{"compound": "Mo2BGe", "space_group": "No. 194", "method": "PET-OMat-S (machine-learned potential)", "shear modulus (Hill average) [GPa]": 97.21, "Young's modulus (Hill average) [GPa]": 251.2, "elastic constant C11 [GPa]": 286.9, "elastic constant C12 [GPa]": 132.1, "elastic constant C13 [GPa]": 167.0, "elastic constant C33 [GPa]": 315.6}